Q: What does r2SCAN meta-GGA give for an O atom (bonded to 2 Ga and 1 Zn; 2.92 Å from the defect) at an O vacancy holding one H (charge +1; as H on metal; the missing O was bonded to 2 In and 1 Ga; nearest metals Ga at 1.8 Å, In at 2.3 Å, In at 2.4 Å, Ga at 3.3 Å and Zn at 3.4 Å) in amorphous InGaZnO4 with a low mass density of 4.75 g cm⁻³ (remark: not checked against measurements; a learned potential made the glass; without the cell's charged background, about 0.2 eV higher per unit of positive charge; with the core hole its sign may differ)?
A: The O 1s binding energy shift in the initial-state approximation, relative to the O mean in the pristine film is 0.58 eV and the initial-state contribution to the O 1s binding energy shift, referenced to the same atom with no defect present is -0.04 eV.